Simulation summary

According to MS2, Sn3Ca [Pm-3m] (remark: doubtful) has a mean density of states in a window of roughly ±0.2 eV centred on E_F of 0.376 states/eV per atom and a mean magnitude of the group velocity on the Fermi surface of 5.288 10⁵ m/s.

According to PBEsol, B2 GaCo (+1.5% isotropic strain within the (111) plane) has a mean density of states in a window of roughly ±0.2 eV centred on E_F of 0.720 states/eV per atom, a mean magnitude of the group velocity on the Fermi surface of 2.582 10⁵ m/s, a strain energy E_s of 5.350 meV/atom and a mean in-plane stress σ_∥ (positive = tensile) of 5.777 GPa.